r2SCAN+rVV10 run on HZO (001) [P2_1] [ferroelectric hafnia (100)]/GST (0001) [P-3m1] finished: work of separation = 0.332 J/m², shortest distance across = 3.20 Å, interface dipole = 0.194 eV
r2SCAN+rVV10 run on calcium tungstate (112) [I4_1/a]/calcium pyrovanadate (101) [P-1] finished: work of separation = 0.703 J/m², shortest distance across = 2.34 Å, interface dipole = 0.771 eV
r2SCAN+rVV10 run on tungsten disulfide (0001) [P6_3/mmc]/cadmium sulfide (111)A [F-43m] finished: work of separation = 0.357 J/m², shortest distance across = 3.17 Å, interface dipole = -0.289 eV
r2SCAN+rVV10 run on rubidium calcium fluoride (100) [Pm-3m]/cadmium selenide (10-10) [P6_3mc] finished: work of separation = 0.457 J/m², shortest distance across = 2.30 Å, interface dipole = -1.16 eV
r2SCAN+rVV10 run on cobalt aluminide (110) [Pm-3m]/nickel monoaluminide (111) [Pm-3m], lattice match 3 finished: work of separation = 3.54 J/m², shortest distance across = 2.32 Å, contact potential = 0.536 eV
r2SCAN+rVV10 run on strontium fluoride (111) [Fm-3m]/SrZn2P2 (0001) [P-3m1] finished: work of separation = 0.899 J/m², shortest distance across = 2.13 Å, interface dipole = -1.37 eV
r2SCAN+rVV10 run on Fm-3m MgS(100) on R3m GeTe(11-20), fit 2 finished: work of separation = 0.304 J/m², shortest distance across = 3.16 Å, interface dipole = -0.0395 eV
r2SCAN+rVV10 run on silver (110) [Fm-3m]/boron arsenide (110) [F-43m] (remark: this method failed a lab check: work of separation) finished: work of separation = 1.26 J/m²
r2SCAN+rVV10 run on Rb2HgO2 (001) [I4/mmm]/germanium (110) [Fd-3m], lattice match 4 finished: work of separation = 0.235 J/m², shortest distance across = 3.51 Å, interface dipole = -1.78 eV
r2SCAN+rVV10 run on zinc telluride (111)B [F-43m]/zinc silicate (21-31) [R-3] finished: work of separation = 1.07 J/m², shortest distance across = 1.88 Å, interface dipole = 0.102 eV
r2SCAN+rVV10 run on magnesium fluoride (101) (rutile structure)–niobium (110) interface (remark: this method failed a lab check: a work of adhesion's change between two substrates) finished: work of separation = 0.850 J/m², work of adhesion (at most twice the metal's surface energy) = 0.852 J/m², contact angle = 131 degrees
r2SCAN+rVV10 run on tungsten diselenide (0001) [P6_3/mmc]/iron diselenide (001) [Pnnm] finished: work of separation = 0.340 J/m², shortest distance across = 3.35 Å, interface dipole = -0.108 eV